First-principles data

r2SCAN run on Ti2ZrBa3O9 (Amm2), S_O (next to 1 Ti), 1 in 18 finished: energy of substitution = 3.5 eV
PET-OMat-S (machine-learned potential) run on 1T-TiTe2, Cl_Te, 1 in 18 (remark: doubtful: it includes the strain energy of another functional's geometry) finished: energy of substitution = -1.3 eV
r2SCAN+SOC run on Pd8AuSn6 (R-3), Zn substituting for Pd (12-fold site), 1 in 16 (remark: doubtful: it includes the strain energy of another functional's geometry) finished: energy of substitution = -0.2 eV
r2SCAN run on CrV7 (I4/mmm), Ni_Cr, 1 in 4 finished: energy of substitution = -0.9 eV
LDA run on Sn2Si5 (P1), P_Si (site 7 of 10), 1 in 20 (remark: doubtful: it includes the strain energy of another functional's geometry) finished: energy of substitution = 0.3 eV
LDA run on Ga3In4As3Sb4 (P1), Zn_In (site 1 of 4), 1 in 8 (remark: doubtful: it includes the strain energy of another functional's geometry) finished: energy of substitution = 0.3 eV
mBEEF run on Nb2SrBa3O9 (P-3m1), Sc_Ba (12-fold site), 1 in 9 (remark: doubtful: it includes the strain energy of another functional's geometry) finished: energy of substitution = 2.9 eV
r2SCAN run on CuNb4Si (P4/mcc), Pt_Cu, 1 in 4 finished: energy of substitution = -1.5 eV
r2SCAN+SOC run on Tl5Nb2S4Br9 (C2/m), In_Tl (6-fold site), 1 in 10 (remark: doubtful: it includes the strain energy of another functional's geometry) finished: energy of substitution = 0.4 eV
PBEsol run on Nb5As4 (I4/m), Cr_Nb (12-fold site), 1 in 15 finished: energy of substitution = 1.0 eV
HSE06 run on CuPS (Pnma), Te_P, 1 in 8 finished: energy of substitution = 1.6 eV
PBEsol run on AlB2-type YSi2, Ca_Y, 1 in 8 finished: energy of substitution = 0.8 eV
LDA run on MgS (Pmmn), Bi_Mg (site 2 of 2), 1 in 24 (remark: doubtful: it includes the strain energy of another functional's geometry) finished: energy of substitution = 3.7 eV
SevenNet-l3i5 (machine-learned potential) run on Ga2Nb2Ti (P4/mbm), Zr_Ti, 1 in 6 finished: energy of substitution = 0.1 eV
r2SCAN run on VZn2O4 (Imma), In_Zn (6-fold site), 1 in 8 finished: energy of substitution = 0.3 eV
r2SCAN run on bcc Fe, Mg_Fe, 1 in 32 finished: energy of substitution = 0.9 eV
r2SCAN run on Sn2SSe2Te (C2/m), Sb_Te, 1 in 4 finished: energy of substitution = 1.2 eV
r2SCAN run on ordered Mg0.5Zn0.5Ag (Fm-3m), Li_Mg, 1 in 8 (remark: doubtful) finished: energy of substitution = -0.1 eV
r2SCAN+D3(BJ)-ATM run on Sn3GeSSe7 (Cm), Te_Se (site 6 of 7), 1 in 21 finished: energy of substitution = 0.6 eV
r2SCAN+D3(BJ) run on VMg2I6 (P-1), S_I (next to 3 Mg), 1 in 24 finished: energy of substitution = 1.1 eV
r2SCAN run on PdNa2S2 (Cmc2_1), Cd_Na (7-fold site), 1 in 12 finished: energy of substitution = 1.7 eV
r2SCAN run on Ga3PdPt4La2 (C222), Ge_Ga (8-fold site), 1 in 9 (remark: doubtful: the cells may differ in a second way, such as a distortion that only some of them made, so their differences needn't come from the stated change) finished: energy of substitution = -0.1 eV
PBEsol run on Cr5Ge3C (P6_3/mcm), Co_Cr (8-fold site), 1 in 20 finished: energy of substitution = -0.2 eV
PBEsol run on C14 Be2W (P63/mmc), Cr substituting for W, 1 in 12 finished: energy of substitution = 0.4 eV